DFT results

| Crystal | Space group | Case | Functional | Remark | Result |
|---|---|---|---|---|---|
| Rh3Te4 | C2/m, #12 | r2SCAN-relaxed structure, b < c < a | LAK + Boltzmann transport with a constant mean free path | not checked against measurements | transverse orbital magnetoresistance Δρ/ρ (averaged over three axes, with field times mean free path at 100 T nm) 1.5 %; transverse orbital magnetoresistance Δρ/ρ (averaged over three axes, with field times mean free path at 1000 T nm) 41 %; longitudinal orbital magnetoresistance Δρ/ρ (averaged over three axes, with field times mean free path at 100 T nm) 1.0 %; longitudinal orbital magnetoresistance Δρ/ρ (averaged over three axes, with field times mean free path at 1000 T nm) 28 % |
| thermal ALD of Ni2Si on Ni-terminated δ-Ni2Si(100) (axes b < a < c) from Ni(dmap)2, then SiH2Cl2 | - | doses: 10 Pa for 2 s then 100 Pa for 10 s, with 5 s purges, dmap: 1-dimethylamino-2-propoxide | a mean-field microkinetic model on rev-vdW-DF2 (worse than guessing on published processes) | this model missed its lab check; growth from the precursor alone may be false; the model has no sink for the precursor's carbon, so any that stays limits growth; some by-products' volatility is assumed; self-limited growth, off the film's composition, with solid C favoured | net Ni growth per cycle (400 °C) 4.2 atoms/nm²; net Si growth per cycle (400 °C) 8.3 atoms/nm² |
| SiO2(101) (α-cristobalite, 4.9 single silanols/nm²) | - | band of the antisymmetric C-H stretch of CH3 bonded to C (12 modes per cell) at the reacting site after the step O-H* + Mo(NtBu)2(NMe2)2 → O-Mo(NtBu)2(NMe2)* + HNMe2, slab model with a cell area of 1.6 nm² | PBEsol | not checked against measurements; the product may have lower forms | infrared intensity (per cell, field normal to the surface) 30 km/mol |
| the gas-phase dissociative ionization e⁻ + TiH2Cl → TiH2 + Cl⁺ + 2 e⁻ | - | - | B2GP-PLYP-D3(BJ)//ωB97X-D3(BJ) | not checked against measurements | thermochemical threshold energy at 0 K 17.60 eV |
| polar Pca2₁ HfO2 containing Sr on 3.12% of cation sites together with compensating O-site vacancies on 1.56% of O sites | - | (001)-oriented film at 0% epitaxial strain, biaxial, one Hf31SrO63 special quasirandom structure, uniform switching in which polar layers become spacers and vice versa | LDA | not checked against measurements | switching barrier 70.8 meV per formula unit; energy of the reversed state relative to the start, with the dopants left in place 23.2 meV per formula unit; spontaneous polarization (half the charge switched along c) 52.4 μC/cm² |
| the reaction SiCl2I* → SiCl2* + I* on Si-terminated TiSi(210) (axes b < c < a) | - | - | harmonic transition-state theory on optB88-vdW//rev-vdW-DF2 | the same calculation in rev-vdW-DF2 missed its lab check on barriers | log10 of the forward rate constant in s⁻¹ (200 °C) 12.1; log10 of the forward rate constant in s⁻¹ (300 °C) 12.1; log10 of the forward rate constant in s⁻¹ (400 °C) 12.2; log10 of the backward rate constant in s⁻¹ (300 °C, per site at unit coverages) 11.7 |
| the Σ59 (553)[1-10] symmetric tilt grain boundary in fcc Ir | - | - | PBEsol | not checked against measurements | work of separation 4.32 J/m² |
| gaseous Ru(NH2NH)Cp(CO)2 | - | - | ωB97X-D3(BJ) | - | dipole moment 3.82 D |